DFT results

H atom on Ir(111) precovered with 2.5 N,N′-dimethylacetamidinate (Me-amd) groups per nm² (1.61 nm² cell, Me-amd: N,N'-dimethylacetamidinate) was studied in optB88-vdW//rev-vdW-DF2 (remark: the same calculation in rev-vdW-DF2 missed its lab check on clean surfaces; the clean surface's cell may differ in width), where its coverage-induced change in adsorption energy from the clean surface (positive if weaker) equals 0.01 eV. Al(N(CH3)2)3 adsorbed on Al/Sc-terminated Al3Sc(111) precovered with 7.9 Br per nm² (2.03 nm² cell) was studied in r2SCAN+rVV10//rev-vdW-DF2 (remark: the same calculation in rev-vdW-DF2 missed its lab check on clean surfaces; it binds differently on the clean surface), where its coverage-induced change in adsorption energy from the clean surface (positive if weaker) equals 1.36 eV. Within rev-vdW-DF2, SiH<sub>2</sub>I<sub>2</sub>/C54-TiSi<sub>2</sub>(111) (Si termination, Cl precoverage 10.3 nm⁻²) (1.36 nm² cell) (remark: this method missed its lab check on clean surfaces; the surface itself rearranges; the layer rearranges into a lower form than its reference; a pose with a barely broken bond is lower; an adsorbed state may be short-lived; it may split as it lands; the layer has a lower arrangement that the search missed; may include a further rebuilding of the surface; it binds differently on the clean surface) is found to have a coverage-induced change in adsorption energy from the clean surface (positive if weaker) of 0.01 eV. SiHI2 adsorbed on Si-terminated MnP-type RhSi(011) (axes b < a < c) precovered with 4.4 PF3 per nm² (1.58 nm² cell) was studied in rev-vdW-DF2 (remark: this method missed its lab check on clean surfaces; an adsorbed state may be short-lived), where its coverage-induced change in adsorption energy from the clean surface (positive if weaker) equals 1.65 eV.